First-principles data

| Compound | System | Functional | Remark | Result |
|---|---|---|---|---|
| slab model of the antipolar orthorhombic Pbca Hf0.5Zr0.5O2 (211) surface (free-standing, 5 cation layers) | indexed on a 10.0 × 5.2 × 5.1 Å cell, Hf and Zr in alternate planes, with 4 × (O replaced by NH) on each face per 90 Å² cell | one-shot HSE06 on r2SCAN+rVV10 orbitals and geometries | not checked against measurements | surface energy σ (mean of both faces, relative to the crystal and free NH3 and H2O at 0 K) 1.9 J/m^2; relative energy (references: monoclinic P21/c bulk, free NH3 and free H2O, 0 K) 589.8 meV per cation; energy of the parent bulk crystal relative to the bulk monoclinic (P21/c) phase 54.8 meV per cation; energy of reaction of the bare film with NH3 to release H2O, per O replaced by NH (exothermic if negative) 0.997 eV |
| unsupported (111) nanosheet comprising 3 cationic layers of orthorhombic Pbcn-ZrO2 | indexed on a 5.0 × 5.6 × 5.2 Å cell, bare | r2SCAN+rVV10 | not checked against measurements; the Pbcn crystal isn't quite a minimum; it may have no barrier to the lower form; only metastable | surface energy σ (mean of both faces) 1.7 J/m^2; ΔE vs. bulk monoclinic (P21/c) 979.9 meV per cation; E_rel with respect to the lowest minimum located for this film 159 meV per cation; size of the vacuum-level shift from one face to the other 0.45 eV |